[MACE-MPA-0 (machine-learned potential)] Pd3Ge4 [C2/m]: wavenumber of the lowest-lying optical phonon at the Brillouin zone centre (negative if imaginary) = 64.52 cm⁻¹
[PET-OMat-S (machine-learned potential)] PbBe3S3Se [Pmm2]: wavenumber of the lowest-lying optical phonon at the Brillouin zone centre (negative if imaginary) = 40.62 cm⁻¹
[HSE06] Sc4Ag2AuAl [R-3m]: wavenumber of the lowest-lying optical phonon at the Brillouin zone centre (negative if imaginary) = 44.94 cm⁻¹
[HSE06] La8AsP3Sb4 [I4/mmm]: wavenumber of the lowest-lying optical phonon at the Brillouin zone centre (negative if imaginary) = 47.12 cm⁻¹
[PBEsol] Ga2Sb4N3P3 [P3m1]: wavenumber of the lowest-lying optical phonon at the Brillouin zone centre (negative if imaginary) = 12.24 cm⁻¹
[MACE-MPA-0 (machine-learned potential)] FeGaSn [Pmmm] (remark: not the ground state): wavenumber of the lowest-lying optical phonon at the Brillouin zone centre (negative if imaginary) = 83.38 cm⁻¹
[PET-OMAD-S (machine-learned potential)] AgAuZnGeTe4 [I-4]: wavenumber of the lowest-lying optical phonon at the Brillouin zone centre (negative if imaginary) = 24.97 cm⁻¹
[SevenNet-l3i5 (machine-learned potential)] InGeO3 [P-31m]: wavenumber of the lowest-lying optical phonon at the Brillouin zone centre (negative if imaginary) = 72.80 cm⁻¹